Calculated properties

When La6Mn2InGaS14 (P3) (no spin) is calculated with HSE06, the calculated band gap is 1.70 eV.

When C16H12N2O8PtS4 (P-1) (at 2 GPa) is calculated with HSE06+D3(BJ) (remark: doubtful: the cell isn't fully relaxed), the calculated band gap is 1.93 eV.